PBEsol run on (101)-oriented alpha-cristobalite SiO2 with 4.9 Q3 Si-OH surface sites per nm², band of the Si-O stretch of OH bonded to Si (the higher in wavenumber of 2 such; one mode per cell) at the reacting site after the step O-H* + Hf(MeCp)2Me(OMe) → O-Hf(MeCp)Me(OMe)* + MeCpH, 1.6 nm² cell (remark: not checked against measurements; the product may have lower forms; rough, from few k-points) finished: IR band intensity per simulation cell (sum over both field directions parallel to the surface) = 140 km/mol